DFT results

[PBEsol] HfZrO4 [Pmmn]: m_e* = 0.89 m₀
[PBEsol] γ′-Pt3Al, +1.5% uniaxial strain along [110]: N(E) within ~0.2 eV of E_F = 0.658 states/eV per atom, mean magnitude of the group velocity on the Fermi surface = 3.855 10⁵ m/s, E(ε) − E(0) = 2.636 meV/atom, uniaxial stress (+ tensile, − compressive) = 4.069 GPa
[LDA] Ga2YB3N6 [P3m1] (remark: doubtful): N(E) within ~0.4 eV of E_F = 0.276 states/eV per atom
[PBE] Ni4Sn3Sb9 [Cm]: maximum site-projected spin moment = 0.000 μB
[PBEsol] TaNb3P4 [C2, #5], +3% biaxial strain in the (001) plane: lattice parameter along the a axis = 4.834 Å, b-axis lattice constant = 11.62 Å, c lattice constant = 4.636 Å, density = 7.443 g/cm³, average distance from each atom to its closest neighbor = 2.513 Å, shortest Nb–neighbor distance in the first coordination shell = 2.513 Å
[PBE+D3] TlBPAs [R3m]: total density of states (TDOS) at E_F = 0.148 states/eV per atom
[rev-vdW-DF2] Mo2S3Te [P-3m1], P3m1 order with 5% unlike pairs: density = 5.875 g/cm³, average distance from each atom to its closest neighbor = 2.470 Å, lattice parameter along the a axis = 3.255 Å, c lattice constant = 25.61 Å
[SevenNet-0 (machine-learned potential)] PtNi3Ge2Si2 [Pm, #6], +3% biaxial strain in the (001) plane: E(ε) − E(0) = 10.07 meV/atom, average in-plane stress (σ_xx + σ_yy)/2 (tensile > 0) = 3.855 GPa